DFT results

Within transition-state theory on ωB97M-V//r2SCAN+rVV10, the reaction Ru(EtCp)* + H2 → RuH(EtCp)* + H* (with that H on an atom that held the fragment) on amorphous SiO2 with 4.1 OH per nm², carrying the product of O-H* + Ru(EtCp)(dmpd) → O-Ru(EtCp)* + Hdmpd (1.45 nm² supercell, gas pressure 10 Pa) (remark: not checked against measurements; one patch of a glass that a learned potential made; the precursor's own reaction is doubtful; the reference surface isn't in its lowest form; the reference surface relaxed to a lower form; the slab has a lower form) is found to have a common logarithm of the forward reaction rate coefficient (per second, from the adsorbed state) at 250 °C of 4.0.
The reaction Ru(CO)3(tmm·H)* + H2 → RuH(CO)3* + tmm·H2 on β-Si3N4(0001) with 6.0 OH and 6.0 NH per nm², carrying the product of O-H* + Ru(tmm)(CO)3 → O-Ru(CO)3(tmm·H)* (1.50 nm² supercell, gas pressure 10 Pa) was studied in transition-state theory on optB88-vdW//r2SCAN+rVV10 (remark: not checked against measurements; the slab has a lower form; with estimated vibrations), where its common logarithm of the forward reaction rate coefficient (per second, from the adsorbed state) at 250 °C equals -1.2.